Computed values

AuZrAsO5 (space group C2/c) / r2SCAN / average distance from the Au site to its 7 nearest neighbors: 2.695 Å